First-principles data

| Compound | Space group | Case | Method | Result |
|---|---|---|---|---|
| O at the Σ3 (112)[1-10] symmetric tilt grain boundary (coherent twin) in bcc Mo | - | interstitial, 8.22 solute atoms per nm² | r2SCAN | shortest O-Mo distance 2.08 Å; Bader charge of the O solute -1.28 e; expansion normal to the boundary, relative to the clean one 0.51 Å |
| Mo3Si | #223 | O at a vacancy trap on the Si sublattice, O with 4 NN Mo, one host atom moved: Mo_Mo → Mo_Si | r2SCAN | shortest O-Mo distance 2.04 Å; distance of O from the nearest ideal Mo site (a vacated one) 1.21 Å |